Calculations on a neutral nickel monovacancy (site 3 of 4) in Mg₃Ni₈Sn [Cm] (36-atom cell) with DFT-PBEsol yield an electronic DOS in a window of about ±0.4 eV centered on the Fermi energy of 0.978 states/eV per atom.
Calculations on a hafnium atom occupying a tungsten lattice site in WAs₂ [C2/m] (1 in 12) with DFT-r2SCAN yield an electronic DOS in a window of about ±0.4 eV centered on the Fermi energy of 0.383 states/eV per atom.